First-principles data

HSE12s run on Nb2Ru in #164 finished: lowest zone-centre optic mode frequency (negative when imaginary) = 187.1 cm⁻¹
GGA-PBEsol run on Br2ClNa3 in #164 finished: lowest zone-centre optic mode frequency (negative when imaginary) = 63.21 cm⁻¹, ⟨ε∞⟩ = 2.824, long-wavelength index of refraction (isotropic average) = 1.681, birefringence n∥ − n⊥ relative to the optic axis = -0.005
PET-MAD-S 1.6 (machine-learned potential) run on AsMg2Na2P in #99 finished: lowest zone-centre optic mode frequency (negative when imaginary) = 81.99 cm⁻¹, mean phonon thermal conductivity κph at a temperature of 300 K = 2.140 W/(m·K), lattice thermal conductivity perpendicular to the c axis at 300 K = 2.504 W/(m·K), c-axis phonon thermal conductivity κph at T = 300 K = 1.411 W/(m·K), isotropic average of the lattice thermal conductivity tensor at 300 K in the absence of isotopic disorder = 2.166 W/(m·K)
PET-OMat-S (machine-learned potential) run on rutile MoO2 in P42/mnm finished: lowest zone-centre optic mode frequency (negative when imaginary) = 167.3 cm⁻¹
PET-MAD-S 1.6 (machine-learned potential) run on BaSiSnSrZn2 in #156 finished: lowest zone-centre optic mode frequency (negative when imaginary) = 68.70 cm⁻¹
PET-OMat-S (machine-learned potential) run on CrIr8Mo in #83 finished: lowest zone-centre optic mode frequency (negative when imaginary) = 106.1 cm⁻¹
DFT-LDA run on magnesium methanide (Mg2C) in #225, +0.75% biaxial strain in the (110) plane finished: lowest zone-centre optic mode frequency (negative when imaginary) = 372.2 cm⁻¹, ⟨ε∞⟩ = 8.507, long-wavelength index of refraction (isotropic average) = 2.917
GGA-PBEsol run on Ti4Zn in #139, -2.4% biaxial strain in the (100) plane finished: lowest zone-centre optic mode frequency (negative when imaginary) = 105.7 cm⁻¹